According to r2SCAN, Sn3ZnSr2 (P63/mmc, No. 194) has a mean Bader basin volume V_Bader of Sr of 21.4 Å3, a mean Bader basin volume V_Bader of Zn of 22.7 Å3 and a mean Bader basin volume V_Bader of Sn of 39.1 Å3. According to r2SCAN, MnCr5Si2 (P-4m2, No. 115) (remark: metallic, and in good metals electrons carry most of the heat) has a Pugh's ratio B/G of 0.93, a longitudinal sound velocity of 6.97 km s⁻¹, a transverse acoustic velocity of 4.63 km s⁻¹, an average elastic wave velocity vm of 5.07 km s⁻¹, a Debye temperature (ΘD) of 667 K and a κ_min of 1.8 W/mK. At the r2SCAN level, Ca6Si2Sb (Immm) shows a lightness (L*) of 68, a CIELAB red-green coordinate a* of 4, a b* value of -10 and a chroma C* of 11. According to r2SCAN, AlCuBa (Pnma, No. 62) has a R at λ = 450 nm of 53 %, a R at λ = 550 nm of 51 %, a R at λ = 633 nm of 54 % and a R at λ = 650 nm of 55 %. At the r²SCAN+U level, V2LuO6 (P-1, No. 2) shows an effective mass of holes at 2° to the c-axis of 7.9 m0 and an effective hole mass along a direction 36 degrees from the crystallographic b axis of 26 m0. At the r2SCAN level, Sn6InRh4 (I-42m, No. 121) (remark: metallic, and in good metals electrons carry most of the heat) shows a Pugh's ratio B/G of 2.49, a longitudinal sound velocity of 4.44 km s⁻¹, a transverse acoustic velocity of 2.27 km s⁻¹, an average elastic wave velocity vm of 2.54 km s⁻¹, a Debye temperature (ΘD) of 274 K and a κ_min of 0.65 W/mK. At the r²SCAN + SOC level, Ca2YAgTe4 (P2/m) shows a r²SCAN energy gap with spin-orbit interaction of 0.67 eV. According to r2SCAN, AlBe2KF8 (R-3m, No. 166) has a DOS effective mass md* of the conduction band of 0.64 m0, an electron effective density of states (Nc) at 300 K of 1.3e+19 cm⁻³, an energy of the next conduction band above the lowest one of 2.29 eV, an effective hole mass of 17 m0, a valence band DOS mass of 28 m0 and a valence band effective density of states Nv at 300 K of 3.8e+21 cm⁻³.